Calculated properties

At the B2GP-PLYP-D3(BJ)//ωB97X-D3(BJ) level, the gas-phase EI fragmentation GaCl₂(AsH₃) + e⁻ → [GaCl(AsH₃)]⁺ + Cl + 2e⁻ (remark: not checked against measurements) shows a reaction threshold energy from thermochemistry at 0 K of 10.57 eV. According to ωB97M-V//ωB97X-D3(BJ), the gas-phase dissociative electron attachment e⁻ + i-Si4H10 → SiH(SiH3)2⁻ + SiH3 (remark: not checked against measurements) has a reaction threshold energy from thermochemistry at 0 K of 0.95 eV. At the r2SCAN-D4//ωB97X-D3(BJ) level, ion-pair production in the gas phase (e + Mo(CO)(PF₃) → Mo(CO)⁺ + PF₃⁻ + e) (remark: not checked against measurements; a ground state's spin is unsure) shows a reaction threshold energy from thermochemistry at 0 K of 8.44 eV. According to r2SCAN-D4//ωB97X-D3(BJ), the gas-phase dissociative ionization e⁻ + Ru(allyl)Br(CO)3 → RuBr(CO)3 + allyl⁺ + 2 e⁻ (remark: not checked against measurements) has a reaction threshold energy from thermochemistry at 0 K of 10.74 eV.